First-principles data

formula  space group  theory  formation energy from the elements [eV per atom]  measured
monoclinic GaIn4P5  C2, #5  r2SCAN  -0.4  -
triclinic Th3Y4O12  P-1, #2  r2SCAN  -4.0  -
ZrTiOs2  Fm-3m  r2SCAN  -0.7  -
orthorhombic MnBO3  Pnma, #62  r2SCAN+U  -2.3  -
orthorhombic aluminium orthophosphate (AlPO4)  Imm2, #44  PBE  -2.6  AlPO4 (α, berlinite): formation enthalpy -1733.8 kJ/mol (298.15 K)
cubic IrNiSc2  Fm-3m, #225  r2SCAN  -0.8  -
tetragonal USbSe  P4/nmm, #129  PBE  -0.8  -
orthorhombic Be2OsB2  Imm2, #44  PBE  -0.1  -
Ag3CuF6  Fm-3m  r2SCAN  -1.4  -
CeGa  Cmcm  PBE  -0.5  -
tetragonal BiPbF5  P4/nmm, #129  r2SCAN+rVV10  -2.6  -
Pb3HS3Br  Cm  r2SCAN+rVV10  -0.6  -
trigonal HfNiS2  P3m1, #156  PBEsol  -1.3  -
Cu2Ti2O5  C2/m  HSE06  -2.3  -
orthorhombic Na2P3  Fmmm, #69  r2SCAN  -0.4  -
monoclinic Mn3Cu3O8  C2/m, #12  r2SCAN  -1.5  -